{"compound": "Fe4CaSrAs4", "space_group": "Cmmm", "method": "DFT-PBE", "average distance between Ca and its 22 nearest neighbours [Å]": 3.500}